At the r²SCAN level, the calcium nickel phosphide Ca<sub>3</sub>Ni<sub>2</sub>P<sub>3</sub> in Cmcm shows an average Bader charge of Ca of 1.37 e, an average Bader charge of Ni of -0.19 e and an average Bader charge of P of -1.24 e. At the r²SCAN level, ordered Cd<sub>0.25</sub>Zn<sub>0.75</sub>Se in P-43m shows an average Bader charge of Cd of 0.80 e, an average Bader charge of Zn of 0.84 e and an average Bader charge of Se of -0.83 e. According to r2SCAN+rVV10, C<sub>8</sub>H<sub>24</sub>N<sub>4</sub>O<sub>20</sub>P<sub>4</sub> in P-1 has an average Bader charge of C of 1.01 e, an average Bader charge of H of 0.41 e, an average Bader charge of P of 3.86 e, an average Bader charge of O of -1.43 e and an average Bader charge of N of -1.16 e. According to r²SCAN, Co9S8 in Fm-3m has an average Bader charge of Co of 0.52 e and an average Bader charge of S of -0.59 e. At the r²SCAN level, Ca5Rh2Ag2 in Cmce shows an average Bader charge of Ca of 1.29 e, an average Bader charge of Rh of -1.93 e and an average Bader charge of Ag of -1.30 e. At the r²SCAN level, the strontium cobalt copper germanide SrCoCuGe<sub>2</sub> in I-4m2 shows an average Bader charge of Sr of 1.37 e, an average Bader charge of Co of -0.06 e, an average Bader charge of Cu of -0.17 e and an average Bader charge of Ge of -0.57 e. At the r2SCAN+U level, the barium uranium oxide Ba<sub>3</sub>U<sub>2</sub>O<sub>7</sub> in C2 shows an average Bader charge of Ba of 1.55 e, an average Bader charge of U of 2.50 e and an average Bader charge of O of -1.38 e. At the r2SCAN+rVV10 level, wurtzite HgTe shows an average Bader charge of Hg of 0.17 e and an average Bader charge of Te of -0.17 e.